First-principles data

r2SCAN+rVV10 gives the reaction O-AlCl2* + H2O → O-AlCl(OH)* + HCl (co-reactant's ligand exchange; following O-H* + AlCl3 → O-AlCl2* + HCl; the grafted Al is bonded to one O and two OH of the surface) on hydroxylated α-Al2O3(0001), with 15.3 bridging OH per nm² (1.37 nm² cell) (remark: the saddle covers only part of the step) a R(H-Cl) in the transition-state geometry, new bond of 1.87 Å, a R(Al-O) in the transition-state geometry, new bond of 1.98 Å, a d(O–H) at the TS (bond cleaved) of 1.03 Å, a d(Al–Cl) at the TS (bond cleaved) of 3.02 Å and a lower-bound estimate of the transition structure's imaginary frequency of 63 cm^-1.
r2SCAN+rVV10 predicts that the reaction H(g) + Cl* → HCl(g) (abstraction by a radical) at a surface Si atom on Cl-covered Si(111) (1.15 nm² cell) has a R(H-Cl) in the transition-state geometry, new bond of 1.69 Å, a d(Si–Cl) at the TS (bond cleaved) of 2.21 Å and a lower-bound estimate of the transition structure's imaginary frequency of 682 cm^-1.
r2SCAN+rVV10 predicts that the reaction Si-O-H* + HfCl4 → Si-O-HfCl3* + HCl (next cycle's ligand exchange; following O-H* + SiCl4 → O-SiCl3* + HCl and then O-SiCl3* + H2O → O-SiCl2(OH)* + HCl and then O-SiCl2(OH)* + H2O → O-SiCl(OH)2* + HCl and then O-SiCl(OH)2* + H2O → O-Si(OH)3* + HCl; the grafted Si is bonded to one O of the surface) on α-cristobalite SiO2(101) with 4.9 single silanols per nm² (1.63 nm² cell) has a R(H-Cl) in the transition-state geometry, new bond of 1.37 Å, a R(Hf-O) in the transition-state geometry, new bond of 2.03 Å, a d(O–H) at the TS (bond cleaved) of 1.55 Å, a d(Hf–Cl) at the TS (bond cleaved) of 2.77 Å and a lower-bound estimate of the transition structure's imaginary frequency of 238 cm^-1.